First-principles data

With RPBE//rev-vdW-DF2, we obtain for the elementary step Ti(NH2)Cl3* → Ti(NH2)Cl2* + Cl* at the N/Ti-terminated (100) surface of TiN a forward barrier E_a,fwd, referenced to the adsorbed reactant of 1.06 eV.
Calculations on polar orthorhombic (Pca21) ZrO2 with Gd on 6.25% of the cation sites and Ta on 6.25% of the cation sites (mechanically free, single SQS configuration Zr28Gd2Ta2O64, uniform polarization flip, spacer layers turn polar and polar layers turn into spacers) with DFT-LDA (remark: not checked against measurements) yield an activation barrier for ferroelectric switching of 32.4 meV per formula unit, an end-point energy difference of the switching path (final minus initial) at fixed dopant arrangement of -2.0 meV per formula unit and a spontaneous polarization P_s (half the switched charge along c) of 55.9 μC/cm².
Calculations on an O vacancy near the interface between amorphous Al2O3 and bixbyite In2O3(001), Al2O3 on top (0.1 Å into the amorphous Al2O3 from interface 1, total charge +1, reaction: H in the O vacancy → the vacancy + H on a nearby anion) with HSE06 + transition-state theory with a kT/h prefactor (remark: one path at one site in one model; not checked against measurements) yield a log10(k_f/s⁻¹) with zero-point energy correction at 125 °C of 1.6, a log10(k_f/s⁻¹) with zero-point energy correction at 400 °C of 6.4, a log10 k_−1 (k_−1 in s⁻¹, reverse step, ZPE-corrected) at 125 °C of -1.3 and a log10 k_−1 (k_−1 in s⁻¹, reverse step, ZPE-corrected) at 400 °C of 4.7.
With ωB97M-V//ωB97X-D3(BJ), we obtain for the electron-induced dipolar dissociation of gaseous TeOCl into Cl⁻ and TeO⁺ (remark: not checked against measurements) a thermochemical onset at 0 K of 8.30 eV.
With r2SCAN meta-GGA, we obtain for an extra Ag atom in amorphous Na2Si2O5 (charge 0, mean over cells) (remark: a learned potential made the glass) a q_Bader(Ag) at the starting point of migration of 0.01 e, a net spin moment at the initial site of the migration path of 1 Bohr magnetons, a nearest-neighbor distance of Ag in the initial state of migration of 2.33 angstrom and a lattice strain energy of the amorphous network before the migration jump of 0.35 eV.
Calculations on the reaction Si-O + NH3 → Si-NH2 + H-O of one molecule with one Si-O bond in BPSG (Si28B6P4O75 model, Si:B:P = 14:3:2) (min. found across such bonds) with rev-vdW-DF2 on r2SCAN+rVV10 geometries (remark: the same calculation in r2SCAN+rVV10 missed its lab check on reaction energies; the glass is a bond-switching model) yield an energy change on reaction, starting from the free gas and the gas-free glass (negative when favoured) of -0.08 eV.
Calculations on a Cl atom (bonded to B) of intact adsorbed BCl3 on Al2O3 (amorphous, 7.2 surface F per nm²) (at a coverage of 0.90/nm²) with r2SCAN+rVV10 (remark: one small patch, and a learned potential made the glass; the surface is metastable, as it has a lower form; partly dissociated, with a bond stretched by over 18%; at best metastable, as a reacted form is lower; a bond of the surface opens) yield a bonded Cl–B distance of 1.78 angstrom and a height above the topmost non-hydrogen atom of the adsorbate-free surface of 1.8 angstrom.
Calculations on the reaction NbH2(Cp)* → NbH(Cp)* + H* on Si-terminated NbSi2(10-12) with harmonic transition-state theory on r2SCAN+rVV10//rev-vdW-DF2 (remark: the same calculation in rev-vdW-DF2 missed its lab check on barriers) yield a log10 of the reverse rate constant in s⁻¹ at 300 °C, per site at unit coverages of 9.5.
With RPBE-D3//r2SCAN+rVV10, we obtain for benzaldehyde adsorbed on Si(100)-(2×1), with one OH and one H on each dimer, and every OH on the same side of the row (coverage 0.85 per nm², reacted: its O on 1 Si, 1 of its C on 1 Si, inserted into a surface bond, and in the surface 1 Si-Si bond opened) (remark: not checked against measurements; other products may be lower) a reactive adsorption energy from the gas (negative if exothermic) of -1.28 eV.
Calculations on Y5Si3H in P63/mcm with r2SCAN meta-GGA (remark: a lower, magnetic state may exist) yield a lattice parameter a of 8.468 angstrom and a c-axis lattice parameter of 6.269 angstrom.
With transition-state theory on optB88-vdW//r2SCAN+rVV10, we obtain for the reaction O-H* + Hf(MeCp)2Me(OMe) → O-Hf(MeCp)2Me* + MeOH (Hf(MeCp)2Me(OMe) = methoxo(methyl)bis(methylcyclopentadienyl)hafnium) at a full inhibitor layer of trimethoxy(propyl)silane (bound by Si(nPr)(OMe)3 + H* → SiC5H13O2* + CH4O; 2.5 per nm²), less one molecule per cell, on amorphous HfO2 with 6.7 OH per nm² (1.19 nm² cell, gas at 10 Pa) (remark: not checked against measurements; from a constrained structure, not a true saddle; one patch of a glass that a learned potential made; the products lie above the transition state; with estimated vibrations) an Arrhenius parameter E_a for the rate constant from the adsorbed state at 250 °C of 1.68 eV, a log10 of the rate constant from the adsorbed state in s⁻¹ at 250 °C of -5.3 and a log10 γ (γ = reaction probability per collision) at 250 °C of -12.0.
Calculations on AlH3(N(CH3)3) adsorbed on Ir(111) precovered with 11.6 F per nm² (A = 1.03 nm²) with rev-vdW-DF2 (remark: this method missed its lab check on clean surfaces; it may split as it lands) yield an E_ad (negative = bound) of -6.66 eV.
Calculations on Ge diffusing interstitially in rock-salt magnesium oxide (path: the lowest for long-range travel within one plane, charge 0) with r2SCAN meta-GGA (remark: not checked against measurements) yield a diffusion barrier at -1.5% volume change under isotropic (hydrostatic) strain of 0.416 eV, a diffusion barrier at +1.5% volume change under isotropic (hydrostatic) strain of 0.369 eV, a migration energy at -2% biaxial strain in the (001) plane for the most favorable orientation of 0.300 eV, a migration energy at +2% biaxial strain in the (001) plane for the most favorable orientation of 0.201 eV, an E_m under [110] uniaxial stress at -1% strain (most favourable orientation) of 0.339 eV and an E_m under [110] uniaxial stress at +1% strain (most favourable orientation) of 0.357 eV.
Calculations on dissociation of adsorbed CHNH2 into CNH2* and H* on Al-terminated Al3Ti(110) with harmonic transition-state theory on optB88-vdW//rev-vdW-DF2 (remark: the same calculation in rev-vdW-DF2 missed its lab check on barriers) yield a log₁₀ of the forward rate constant k_f (s⁻¹) at 200 °C of 8.2, a log₁₀ of the forward rate constant k_f (s⁻¹) at 300 °C of 9.1, a log₁₀ of the forward rate constant k_f (s⁻¹) at 400 °C of 9.7 and a log10 of the reverse rate constant in s⁻¹ at 300 °C, per site at unit coverages of 9.6.
Calculations on thermal ALD of Ru on Ru(0001) from Ru(EtCp)2, then O2 (doses: 10 Pa for 2 s then 100 Pa for 10 s, with 5 s purges) with a mean-field microkinetic model on rev-vdW-DF2 (worse than guessing on published processes) (remark: this model missed its lab check; the model has no sink for the precursor's carbon, so any that stays limits growth; rests on which adsorbates are assumed to crowd each other; the precursor may go on decomposing, so the real window may end far lower; the film may be impure) yield an onset temperature of the ALD window in a scan from 50 to 400 °C of 300 °C.
With r2SCAN+rVV10, we obtain for lone iridium atom on a free-standing one-layer 1T-HfSe2 membrane with one missing Se atom in the top face (remark: this method missed its lab check; may not be converged) an E_TS − E_free atom for penetration through the sheet of -5.74 eV, a saddle-point energy for Ir permeation through the sheet, relative to bulk Ir of 1.84 eV and a relative energy of the pass-through transition state (zero: adatom on pristine sheet) of -0.86 eV.
Calculations on a free-standing (110) film of 6 cation layers cut from tetragonal (P42/nmc) ZrO2 (indexed on a 3.6 × 3.6 × 5.2 Å cell, with 1 HF taken up on each face per 26 Å² cell) with r2SCAN+rVV10 (remark: not checked against measurements; it may have no barrier to the lower form; only metastable) yield a mean cation Bader charge Q_B in cation layer 1 from the surface, averaged over the upper and lower faces of 2.68 e, a mean cation Bader charge Q_B in cation layer 2 from the surface, averaged over the upper and lower faces of 2.69 e and a mean cation Bader charge Q_B in cation layer 3 from the surface, averaged over the upper and lower faces of 2.68 e.
With r2SCAN meta-GGA, we obtain for oxygen vacancy (V_O) in amorphous indium gallium oxide with In:Ga = 1:1 (average of O sites with first-shell composition In1Ga3) (remark: a learned potential made the glass; not checked against measurements) an E − ⟨E⟩ over O sites at q = +2 of -0.23 eV.
Calculations on an O atom (bonded to 2 Ga and 1 Zn; 3.12 Å from the defect) at an O vacancy (charge 0; the missing O was bonded to 2 In, 1 Ga and 1 Zn; nearest metals Zn at 1.8 Å, In at 1.9 Å, In at 2.7 Å, Ga at 3.3 Å and Ga at 3.5 Å) in amorphous InGaZnO4 (cooled at 270 K/ps) with r2SCAN meta-GGA (remark: not checked against measurements; a learned potential made the glass; includes a lasting rearrangement of the glass; with the core hole its sign may differ) yield an O 1s binding energy shift in the initial-state approximation, relative to the O mean in the pristine film of -0.09 eV and an initial-state O 1s core-level shift (CLS) from the same atom's binding energy in the pristine structure of -0.35 eV.
With ωB97M-V//ωB97X-D3(BJ), we obtain for gaseous SbH(NHMe)2 (name: hydridobis(methylamido)antimony) (remark: the ion is at best metastable) a Sb 5p character of the added electron's orbital in the geometry-optimised anion of 62 %, a N 2p character of the added electron's orbital in the geometry-optimised anion of 26 %, an excess-electron orbital weight outside the occupied free-atom shells (relaxed anion) of 5 % and a r_rms (added-electron orbital, anion at its optimized geometry) of 2.2 angstrom.
Calculations on an O atom (bonded to 3 In and 1 Zn; 2.62 Å from the defect) at an O vacancy holding one H (charge -1; as H on metal; the missing O was bonded to 3 In and 1 Zn; nearest metals Zn at 1.6 Å, In at 2.1 Å, In at 2.2 Å, In at 3.6 Å and In at 3.7 Å) in a-InGaZnO (In:Ga:Zn = 4:1:1) with r2SCAN meta-GGA (remark: such values missed their lab check; a learned potential made the glass; it may ionize in a larger cell; metals trap two of the electrons, and in HSE06 such forms are almost never as stable as charge +1; includes a lasting rearrangement of the glass; the sign means little, as η is near 1) yield a C_Q(¹⁷O) of 2.19 MHz and a quadrupole asymmetry parameter η of 0.93.
With r2SCAN+rVV10, we obtain for a single ruthenium adatom on Cu(111) whose surface layer is a quarter Ge (remark: functionals disagree on its spin; the added element's arrangement is assumed) an energy change upon incorporation by exchange with a surface atom of -2.115 eV.
Calculations on an As atom occupying a F lattice site in trigonal yttrium oxyfluoride with HSE06 hybrid DFT (remark: a charge may not be stable; the host's gap may be too narrow) yield a (2+/1+) CTL above the VBM of 3.22 eV, a (2+/1+) CTL below the CBM of 3.41 eV, a (1+/0) CTL above the VBM of 3.44 eV and a (1+/0) CTL below the CBM of 3.19 eV.
Calculations on the Cr + Hf system (two neutral atoms in free space) (zero of energy at infinitely separated atoms, lowest electronic state obtained) with scalar-relativistic LDA (remark: not checked against measurements) yield a pair potential V(r) at r = 0.3 Å of 9558.3 eV, a pair potential V(r) at r = 0.35 Å of 6351.0 eV, a pair potential V(r) at r = 0.4 Å of 4305.5 eV, a pair potential V(r) at r = 0.45 Å of 2983.1 eV, a pair potential V(r) at r = 0.5 Å of 2121.3 eV and a pair potential V(r) at r = 0.6 Å of 1140.2 eV.